First-principles data

GGA-PBEsol predicts that BaRh₂GaP in Fmm2 has a DOS near EF (about ±0.4 eV) of 0.305 states/eV per atom and a highest zone-center phonon frequency of the computed cell of 378.5 cm^-1.
MS-PBEl predicts that PtAlGe in F4̄3m (remark: doubtful) has a DOS near EF (about ±0.4 eV) of 0.313 states/eV per atom.
WC+SOC gives ZrTe₂ (zirconium ditelluride) in Fd3̄m (on the lattice of TiTe2) a DOS near EF (about ±0.4 eV) of 0.345 states/eV per atom.
HSE06 hybrid DFT gives CoPt₃Si₈ in Pm3̄m a DOS near EF (about ±0.4 eV) of 0.135 states/eV per atom.
r2SCAN+SOC predicts that ordered ZrSi₀.₅Ge₀.₅ in Pmn2₁ has a DOS near EF (about ±0.4 eV) of 0.283 states/eV per atom.
OFR2 gives ordered AlSb₀.₇₅As₀.₂₅ in Pm3̄m (remark: doubtful) a DOS near EF (about ±0.4 eV) of 0.469 states/eV per atom.
rev-vdW-DF2 predicts that La₃TlIn in Imm2 has a DOS near EF (about ±0.4 eV) of 1.087 states/eV per atom and an energy relative to the composition-weighted average of La₃In₂ and La₃Tl₂ in their Immm forms of 0.599 meV/atom.
HISS predicts that BaRh₂Zn in C2/m has a DOS near EF (about ±0.4 eV) of 0.300 states/eV per atom.